DFT results

Formula  Space group  System  Theory  Result
(0001)-oriented Pt3PdBi8 surface  R-3  d_slab = 3.9 Å  PBE  γ_surf 0.33 J/m2
LiNiVO4  Cmcm  substitutional Cd on the Li site, 1 of 4 replaced  PBE  net spin magnetization integrated over the cell 6.997 μ_B; maximum local spin moment 1.456 μ_B